formula & space group & functional & remark & E$_{form}$ [eV per atom] \\
\hline
Cu2AgTaSe4 & P-42m & DFT (PBE) & doubtful: it includes the strain energy of another functional's geometry & -0.48 \\